Calculated properties

| formula | space group | system | theory | remark | result |
|---|---|---|---|---|---|
| Al3 Ru2 | I4/mmm | Co at the Al position, Al site with multiplicity 2 and Wyckoff letter a | RPBE | not checked against measurements; it's magnetic in only some functionals | ΔE_f relative to the most stable Co site (Ru-rich limit set by E_f = 0 for a native defect) 0.24 eV; ΔE_f relative to the most stable Co site (Al-rich limit set by E_f = 0 for a native defect) 2.85 eV; formation energy relative to the most stable Co site, at the midpoint of the chemical potential range 1.11 eV |
| Si2 Ti1 | Cmcm | Co at the Si position, 4c Si position, closest atom Si at 2.38 Å | GGA-PBEsol | not checked against measurements | ΔE_f relative to the most stable Co site (Ti-rich limit set by E_f = 0 for a native defect) 0.85 eV; ΔE_f relative to the most stable Co site (Si-rich limit set by E_f = 0 for a native defect) 1.70 eV; formation energy relative to the most stable Co site, at the midpoint of the chemical potential range 0.85 eV |
| Al3 Ti1 | I4/mmm | Co at the Al position, Wyckoff position 2b (Al), D0_22 phase | r²SCAN | not checked against measurements | ΔE_f relative to the most stable Co site (Al-rich limit set by E_f = 0 for a native defect) 2.02 eV; ΔE_f relative to the most stable Co site (Ti-rich limit set by E_f = 0 for a native defect) 0.21 eV; formation energy relative to the most stable Co site, at the midpoint of the chemical potential range 0.69 eV |
| Ni1 Si1 | Pnma | Co at the Si position | GGA-PBEsol | not checked against measurements | ΔE_f relative to the most stable Co site (Ni-rich limit set by E_f = 0 for a native defect) 0.90 eV; ΔE_f relative to the most stable Co site (Si-rich limit set by E_f = 0 for a native defect) 5.03 eV; formation energy relative to the most stable Co site, at the midpoint of the chemical potential range 2.97 eV |
| Al2 Cu1 | I4/mcm | Co at the Al position | r²SCAN | not checked against measurements; it's magnetic in only some functionals | ΔE_f relative to the most stable Co site (Cu-rich limit set by E_f = 0 for a native defect) 0.77 eV; ΔE_f relative to the most stable Co site (Al-rich limit set by E_f = 0 for a native defect) 2.11 eV; formation energy relative to the most stable Co site, at the midpoint of the chemical potential range 1.44 eV |
| Pt1 Si1 | Pnma | Co at the Si position | GGA-PBEsol | not checked against measurements; the crystal distorts easily, so it may depend on the cell | ΔE_f relative to the most stable Co site (Pt-rich limit set by E_f = 0 for a native defect) 1.25 eV; ΔE_f relative to the most stable Co site (Si-rich limit set by E_f = 0 for a native defect) 3.18 eV; formation energy relative to the most stable Co site, at the midpoint of the chemical potential range 2.21 eV |
| Al3Nb | I4/mmm | Co on Al's site, the 4d Al site, D022 structure | GGA-PBEsol | not checked against measurements | ΔE_f relative to the most stable Co site (Al-rich limit set by E_f = 0 for a native defect) 2.34 eV; ΔE_f relative to the most stable Co site (Nb-rich limit set by E_f = 0 for a native defect) 0.00 eV; formation energy relative to the most stable Co site, at the midpoint of the chemical potential range 0.30 eV |
| ZrSi2 | Cmcm | Co on Si's site, the 4c Si site whose nearest neighbor is Si at 2.39 Å | r²SCAN | not checked against measurements; it's magnetic in only some functionals | ΔE_f relative to the most stable Co site (Zr-rich limit set by E_f = 0 for a native defect) 0.00 eV; ΔE_f relative to the most stable Co site (Si-rich limit set by E_f = 0 for a native defect) 1.82 eV; formation energy relative to the most stable Co site, at the midpoint of the chemical potential range 0.00 eV |
| WSi2 | I4/mmm | Co on W's site | r²SCAN | not checked against measurements; it's magnetic in only some functionals | ΔE_f relative to the most stable Co site (W-rich limit set by E_f = 0 for a native defect) 3.85 eV; ΔE_f relative to the most stable Co site (Si-rich limit set by E_f = 0 for a native defect) 0.00 eV; formation energy relative to the most stable Co site, at the midpoint of the chemical potential range 0.00 eV |
| Al3 Ni2 | P-3m1 | Co at the Ni position | r²SCAN | not checked against measurements | ΔE_f relative to the most stable Co site (Ni-rich limit set by E_f = 0 for a native defect) 0.43 eV; ΔE_f relative to the most stable Co site (Al-rich limit set by E_f = 0 for a native defect) 0.00 eV; formation energy relative to the most stable Co site, at the midpoint of the chemical potential range 0.00 eV |
| Ni2 Si1 | Pnma | Co at the Ni position, Ni (4c), 1NN: Si, 2.32 Å | RPBE | not checked against measurements | ΔE_f relative to the most stable Co site (Ni-rich limit set by E_f = 0 for a native defect) 0.07 eV; ΔE_f relative to the most stable Co site (Si-rich limit set by E_f = 0 for a native defect) 0.07 eV; formation energy relative to the most stable Co site, at the midpoint of the chemical potential range 0.07 eV |
| NiAl | Pm-3m | Co on Al's site | RPBE | not checked against measurements | ΔE_f relative to the most stable Co site (Ni-rich limit set by E_f = 0 for a native defect) 0.31 eV; ΔE_f relative to the most stable Co site (Al-rich limit set by E_f = 0 for a native defect) 2.12 eV; formation energy relative to the most stable Co site, at the midpoint of the chemical potential range 1.21 eV |